Computed values

Within r2SCAN, Ca2TiO4 (I4/mmm) is found to have a formation energy of -3.34 eV/atom.
Within PBEsol, hexagonal AlHf4N3 (aluminum hafnium nitride) (P63/mmc, hexagonal) is found to have a formation energy of -1.53 eV/atom.
chalcopyrite SnMgAs2 was studied in r²SCAN+rVV10, where its formation energy equals -0.40 eV/atom.
Hf3Co8Cu (R3m) was studied in r2SCAN, where its formation energy equals -0.20 eV/atom.
Within r²SCAN+rVV10, ZrMo2O8 (C2/c) is found to have a formation energy of -2.57 eV/atom.
orthorhombic Al12Ti12Si12H (Amm2, orthorhombic) (NSP calculation) was studied in r2SCAN, where its formation energy equals -0.47 eV/atom.
Within r2SCAN, orthorhombic Ca5Sn2As6 (calcium tin arsenide) (Pbam, orthorhombic) is found to have a formation energy of -1.04 eV/atom.
Within r²SCANh, cubic In31SbN32 (Pm-3m, cubic) is found to have a formation energy of 0.11 eV/atom.
MgCr2 (Fd-3m) (no spin) was studied in r2SCAN, where its formation energy equals 0.68 eV/atom.
Within HSE06, monoclinic Ba2Cu3VS6 (barium copper vanadium sulfide) (C2/c, monoclinic) is found to have a formation energy of -1.21 eV/atom.
Within r2SCAN, Na3U4O12 (Im-3) is found to have a formation energy of -3.16 eV/atom.
Within r2SCAN, tetragonal Ru-Cu-Zn compound RuCu2Zn5 (I4/mmm, tetragonal) is found to have a formation energy of -0.10 eV/atom.